Calculated properties

Within r²SCAN, VAu4 intermetallic (I4/mmm) (+3% biaxial strain in the (001) plane) is found to have a density of states within about 0.2 eV of the Fermi level of 0.624 states/eV per atom, an energy relative to the unstrained cell of 10.69 meV/atom and a mean in-plane stress, positive in tension of 3.185 GPa.
Within LDA, WCo intermetallic (P4/mmm) is found to have a density of states within about 0.2 eV of the Fermi level of 0.622 states/eV per atom, a mean Fermi velocity of 5.172 10⁵ m/s, a Drude plasma energy (mean over directions) of 6.623 eV, a Drude plasma energy (in the basal plane) of 7.040 eV, a Drude plasma energy (along c) of 5.700 eV and a resistivity times mean free path, ρλ (mean over directions) of 7.487 10⁻¹⁶ Ω m².
Within r²SCAN, Hf2MoNi intermetallic (P4/mmm) is found to have a density of states within about 0.2 eV of the Fermi level of 0.827 states/eV per atom and a mean Fermi velocity of 3.756 10⁵ m/s.
Within r²SCAN, C54-titanium disilicide is found to have a density of states within about 0.2 eV of the Fermi level of 0.345 states/eV per atom.
MoPd2 (I4/mmm) (on the lattice of TaPd2) was studied in r²SCAN, where its density of states within about 0.2 eV of the Fermi level equals 0.918 states/eV per atom, its mean Fermi velocity equals 2.020 10⁵ m/s, its Drude plasma energy (mean over directions) equals 2.808 eV, its Drude plasma energy (in the basal plane) equals 2.541 eV, its Drude plasma energy (along c) equals 3.276 eV and its resistivity times mean free path, ρλ (mean over directions) equals 18.52 10⁻¹⁶ Ω m².
Within PBEsol, RuCuGaAl intermetallic (F-43m) (on the lattice of RuPdGaAl) is found to have a density of states within about 0.2 eV of the Fermi level of 0.453 states/eV per atom, a mean Fermi velocity of 6.319 10⁵ m/s, a Drude plasma energy (mean over directions) of 6.298 eV and a resistivity times mean free path, ρλ (mean over directions) of 8.978 10⁻¹⁶ Ω m².
orthorhombic VIr (-1% uniaxial strain along [100]) was studied in WC (remark: doubtful: the average over energy may be far from the value at the Fermi level itself, and can even change the other way), where its density of states within about 0.2 eV of the Fermi level equals 0.636 states/eV per atom.
Within vdW-DF-cx, HfPdCuSn2 intermetallic (I-4m2) is found to have a density of states within about 0.2 eV of the Fermi level of 0.391 states/eV per atom.
RuRh2Pt intermetallic (I-4m2) (+1% uniaxial strain along [001]) was studied in mBEEF, where its density of states within about 0.2 eV of the Fermi level equals 1.103 states/eV per atom, its mean Fermi velocity equals 4.727 10⁵ m/s, its energy relative to the unstrained cell equals 1.223 meV/atom and its uniaxial stress, positive in tension equals 3.462 GPa.
Sn2GeSi2 (R-3m) was studied in TM, where its density of states within about 0.2 eV of the Fermi level equals 0.153 states/eV per atom.
Within HISS, TaNb3Mo4 intermetallic (Pmmm) (remark: doubtful) is found to have a density of states within about 0.2 eV of the Fermi level of 0.527 states/eV per atom.
In4AsP3 (Pm-3m) (+1% uniaxial strain along [110]) was studied in PBEsol, where its density of states within about 0.2 eV of the Fermi level equals 0.572 states/eV per atom, its energy relative to the unstrained cell equals 0.456 meV/atom and its uniaxial stress, positive in tension equals 0.733 GPa.
Within SOGGA, YSi2 (yttrium disilicide) (P6/mmm) (-0.8% uniaxial strain along [0001]) is found to have a density of states within about 0.2 eV of the Fermi level of 0.577 states/eV per atom, a mean Fermi velocity of 6.928 10⁵ m/s, an energy relative to the unstrained cell of 0.480 meV/atom and a uniaxial stress, positive in tension of -1.099 GPa.
AgPdGa intermetallic (P-6m2) was studied in r²SCAN, where its density of states within about 0.2 eV of the Fermi level equals 0.317 states/eV per atom, its mean Fermi velocity equals 9.707 10⁵ m/s, its Drude plasma energy (mean over directions) equals 7.630 eV, its Drude plasma energy (in the basal plane) equals 8.260 eV, its Drude plasma energy (along c) equals 6.183 eV and its resistivity times mean free path, ρλ (mean over directions) equals 9.334 10⁻¹⁶ Ω m².
CoCu intermetallic (Pm-3m) was studied in HSE06, where its density of states within about 0.2 eV of the Fermi level equals 0.400 states/eV per atom, its spin polarisation near the Fermi level equals -38.46 %, its elastic constant C11 equals 83.90 GPa, its elastic constant C12 equals 130.9 GPa, its elastic constant C44 equals -186.4 GPa and its largest spin moment on one atom equals 2.337 μB.
TiNb2GaC3 (titanium niobium gallium carbide) (R3m) was studied in HSE06, where its density of states within about 0.2 eV of the Fermi level equals 0.592 states/eV per atom.
Within rSCAN, LaPd2Sn intermetallic (R-3m) is found to have a density of states within about 0.2 eV of the Fermi level of 0.672 states/eV per atom and a mean Fermi velocity of 5.022 10⁵ m/s.
Sc2RhNi intermetallic (P4/mmm) was studied in HISS, where its density of states within about 0.2 eV of the Fermi level equals 0.367 states/eV per atom and its mean Fermi velocity equals 6.835 10⁵ m/s.
Within r²SCAN, Mg5Cu3 intermetallic (Cmmm) (on the lattice of Mg5Au3) is found to have a density of states within about 0.2 eV of the Fermi level of 0.295 states/eV per atom.
La3AlC (lanthanum aluminum carbide) (Pm-3m) was studied in r²SCAN, where its density of states within about 0.2 eV of the Fermi level equals 0.612 states/eV per atom.
OsSi2 (osmium disilicide) (Fm-3m) (on the lattice of FeSi2) was studied in LDA, where its density of states within about 0.2 eV of the Fermi level equals 0.527 states/eV per atom and its mean Fermi velocity equals 7.515 10⁵ m/s.
V4C2SSe (P-6m2) was studied in vdW-DF2, where its density of states within about 0.2 eV of the Fermi level equals 0.783 states/eV per atom.
Sn3C (tin carbide) (P6_3mc) was studied in r²SCAN, where its density of states within about 0.2 eV of the Fermi level equals 0.408 states/eV per atom.
MoPt3 intermetallic (I4/mmm) was studied in PBEsol, where its density of states within about 0.2 eV of the Fermi level equals 0.771 states/eV per atom, its mean Fermi velocity equals 4.266 10⁵ m/s, its Drude plasma energy (mean over directions) equals 5.305 eV, its Drude plasma energy (in the basal plane) equals 5.846 eV, its Drude plasma energy (along c) equals 4.010 eV and its resistivity times mean free path, ρλ (mean over directions) equals 8.803 10⁻¹⁶ Ω m².
HfSiCSn (P3m1) was studied in LAK, where its density of states within about 0.2 eV of the Fermi level equals 0.533 states/eV per atom and its mean Fermi velocity equals 3.010 10⁵ m/s.
Within AM05, NiCu2Sn intermetallic (Amm2) (on the lattice of AgCu2Sn) is found to have a density of states within about 0.2 eV of the Fermi level of 0.557 states/eV per atom.
Within r²SCAN, BaLaTi2O6 (barium lanthanum titanium oxide) (P4/mmm) is found to have a density of states within about 0.2 eV of the Fermi level of 0.273 states/eV per atom.
Mn3Ir intermetallic (Pm-3m) was studied in r²SCAN+SOC, where its density of states within about 0.2 eV of the Fermi level equals 0.903 states/eV per atom, its largest spin moment on one atom equals 3.940 μB and its largest orbital moment on one atom, in size equals 0.031 μB. Experimentally, it has an ordered moment of 2.6 μB (L12 (AuCu3 type), for Mn).
Within optB88-vdW, ZrNbAs (zirconium niobium arsenide) (I4/mmm) is found to have a density of states within about 0.2 eV of the Fermi level of 0.551 states/eV per atom.
Within vdW-DF3-opt2, AuSb (gold antimonide) (I4/mmm) is found to have a density of states within about 0.2 eV of the Fermi level of 0.523 states/eV per atom and a mean Fermi velocity of 10.45 10⁵ m/s.
Cu4SSeTe2 (P3m1) was studied in PBEsol+D3(BJ), where its density of states within about 0.2 eV of the Fermi level equals 0.743 states/eV per atom.
CoMo3 intermetallic (Immm) was studied in HSE06, where its density of states within about 0.2 eV of the Fermi level equals 0.527 states/eV per atom, its spin polarisation near the Fermi level equals 1.71 %, its shear modulus (Hill average) equals 113.2 GPa, its Young's modulus (Hill average) equals 294.7 GPa, its largest spin moment on one atom equals 2.120 μB and its Poisson's ratio (Hill average) equals 0.302.